When the (10-10) surface plane of MgPb2Se3 (space group P-3m1) (3.6 Å thin film) is calculated with SG4, the VBM depth below vacuum is 4.57 eV.